Ta2Si [P-3m1, trigonal], -3% biaxial strain in the (10-10) plane / HISS / V/N 17 A^3/atom
Sc2AsTe [R-3m, rhombohedral] / GGA-PBEsol / minimum optical phonon frequency ω_min at the Γ point (imaginary modes negative) 128.1 cm⁻¹
Nb2V2C3 [R3m, rhombohedral] / PET-OMAD-S (machine-learned potential) / V/N 11 A^3/atom
V4SnB2Se [P-6m2] / r²SCAN / V/N 13 A^3/atom
In2Au4SbBi [Fmmm] / HSE / theoretical electronic band gap 0.0 eV
GaVO4 [Cmcm, orthorhombic] / LDA (remark: doubtful) / CBM effective mass 3.23 mₑ
HfTiRh2As2 [P-4m2] / PET-OMAD-S (machine-learned potential) / maximum phonon frequency at Γ (simulation cell) 264.1 cm⁻¹ / ΔE_mix vs. F-43m TiRhAs and F-43m HfRhAs 6.532 meV per atom
Mg2TiO4 [P-3m1, trigonal] / HSE / enthalpy of formation -2.9 eV per atom [lab value: Mg2TiO4 (Fd-3m): formation enthalpy = -2163.3 kJ/mol (298 K)]
YIr2Zn [R3m, rhombohedral], on the lattice of YCo2Zn / GGA-PBEsol / theoretical electronic band gap 0.0 eV
Li3AgSn2O6 [P2_1, monoclinic] / HSE / enthalpy of formation -1.4 eV per atom
VHf2NbC4 [Pmmm] / rSCAN / near-Fermi-level density of states (DOS, window half-width ≈ 0.2 eV) 0.377 states/eV per atom
RuB2 [Pmmn], +1% biaxial strain in the (100) plane / MACE-MPA-0 (machine-learned potential) (remark: without LO-TO splitting) / highest-frequency Γ mode without LO–TO splitting 666 cm⁻¹
Cd6SSe2Te3 [P3m1, trigonal] / Stillinger-Weber (force field) / VRH shear modulus G 24.89 GPa / Young's modulus (Voigt–Reuss–Hill average) 63.67 GPa / C11 81.31 GPa / C12 32.07 GPa / C13 29.12 GPa / C33 88.85 GPa
KTlSe2 [I4/mcm, tetragonal] / LDA / enthalpy of formation -0.7 eV per atom
Ni2InAuSn2 [P-4m2, tetragonal], on the lattice of Cu2InAuSn2 / r²SCAN / mean nearest-neighbour (NN) spacing 2.690 Å / average Ni-site bond length (8 nearest neighbors) 2.694 Å
Sn4O2F2IBr [Cmm2, orthorhombic] / r²SCAN / density 5.515 g/cc / mean nearest-neighbour (NN) spacing 2.428 Å / cell length a 5.733 Å / b 12.70 Å / c-axis length 6.219 Å / mean separation ⟨d⟩ between bromine and its 6 closest neighbors 3.324 Å
PtCo2Pd [P4mm, tetragonal] / AM05+SOC / near-Fermi-level density of states (DOS, window half-width ≈ 0.2 eV) 1.031 states/eV per atom / maximum local spin moment 1.817 μB / maximum absolute local orbital moment 0.077 μB
AuCuF6 [R-3] / GGA-PBEsol / V/N 14 A^3/atom
Hf3TaC [Pm-3m] / WC / near-Fermi-level density of states (DOS, window half-width ≈ 0.2 eV) 0.934 states/eV per atom
Mg2CuAgAl2 [C2/m] / GGA-PBEsol / near-Fermi-level density of states (DOS, window half-width ≈ 0.4 eV) 0.270 states/eV per atom / maximum phonon frequency at Γ (simulation cell) 419.3 cm⁻¹ / ΔE_mix vs. Imma MgCuAl and Imma MgAgAl 7.848 meV per atom
Ga4AlAsSb4 [R3m] / AM05 / enthalpy of formation -0.1 eV per atom
Nb3C2 [P4/mbm] / SOGGA / enthalpy of formation -0.3 eV per atom
NaGaSe2O8 [C2/m, monoclinic] / HSE (remark: without LO-TO splitting) / highest-frequency Γ mode without LO–TO splitting 1018 cm⁻¹
ReFeB2 [Amm2, orthorhombic] / GGA-PBEsol / K0 337 GPa
NaAgO2 [C2/c, monoclinic] / r2SCAN+D3(BJ) / minimum optical phonon frequency ω_min at the Γ point (imaginary modes negative) 112.5 cm⁻¹ / orientationally averaged electronic relative permittivity εr,∞ 4.800 / static refractive index n(0) averaged over directions 2.191
ordered Mg0.5Hg0.5S [R3m, rhombohedral] / r2SCAN+rVV10 / V/N 24 A^3/atom
Al3BN3P [P3m1] / r²SCAN / V/N 11 A^3/atom
AgTeF6 [Fm-3m, cubic], +1.6% biaxial strain in the (111) plane / vdW-DF-cx / near-Fermi-level density of states (DOS, window half-width ≈ 0.2 eV) 0.166 states/eV per atom / energy relative to the unstrained structure 0.586 meV per atom / half-trace of the in-plane stress tensor (compression negative) 0.315 GPa
Pd7In [I4/mmm, tetragonal], +2% uniaxial strain along [100] / GGA-PBEsol / theoretical electronic band gap 0.0 eV
IrPdIn [C2/m, monoclinic] / r²SCAN / V/N 16 A^3/atom
TiHfNbC3 [Imm2, orthorhombic] / HSE / enthalpy of formation -0.9 eV per atom
Ge3O4 [P2_1/c, monoclinic], +1.5% uniaxial strain along [001] / optB88-vdW / minimum optical phonon frequency ω_min at the Γ point (imaginary modes negative) 99.06 cm⁻¹